Compound  Symmetry  Functional  E$_{vac}$ − E$_{F}$ [eV]  experimental value
corundum-type titanium(III) oxide(0001) surface  R-3c, rhombohedral  DFT-r2SCAN  3.37  Ti2O3 (R-3c): work function = 3.9 eV (single crystal, (10-12) face, UHV cleaved)